Q: What does r2SCAN give for PuCl3 (space group P63/m)?
A: The mean electron mass is 17.00 electron masses.

Q: What does r2SCAN with spin–orbit coupling give for Fe2IrGe (space group F-43m)?
A: The spin magnetisation is 1.27 T.

Q: What does r2SCAN give for CaY2Au4In (space group R-3m)?
A: The width of hyperbolic range is 0.00 eV and the mean interband ε2 from 800 to 2500 nm is 46.

Task: estimate the r2SCAN result for Sc2Ni3PtGa2 (space group P3m1).
Answer: interband ε2 (3 eV) 12 and interband ε2 (5 eV) 7.5